Crystal  Space group  System  Method  Remark  Result
HgIn2O4  Fd-3m  -  hybrid DFT (HSE06)  -  energy of formation -1.27 eV per atom
In2TiSe3  P21/m  -  r²SCAN+rVV10  -  volume 24.7 Å³ per atom
AgCu3Ga3  I4mm  on the lattice of AgCu3Al3  hybrid DFT (HSE06)  doubtful  density of states within about 0.2 eV of the Fermi level 0.210 states/eV per atom
W2CoPt2Ni  P4mm  with the lattice vectors of Fe2CoPt2Ni  DFT (r2SCAN)  -  transverse speed of sound in a polycrystal 2.982 km/s; elastic Debye temperature 422.9 K
SrCuInS3  Cmcm  uniaxial [001] strain of -1.5%, laterally clamped  DFT (PBEsol)  -  theoretical band gap 0.60 eV
Ti6IrBi  Pm-3  external pressure of 1.5 GPa  DFT (r2SCAN)  -  lattice constant a 5.117 Å; density 8.532 g/cm³; mean distance to the nearest neighbour 2.514 Å; shortest distance from Ir to its first shell of neighbours 2.826 Å; longest distance from Ir to its first shell of neighbours 2.826 Å; change in volume -1.015 %
Zr3Ti3Ir2  R32  -  DFT-LDA  doubtful: it includes the strain energy of another functional's geometry  energy of formation -0.49 eV per atom
Zr3TaNb8  R3m  -  DFT (r2SCAN)  -  volume 19.7 Å³ per atom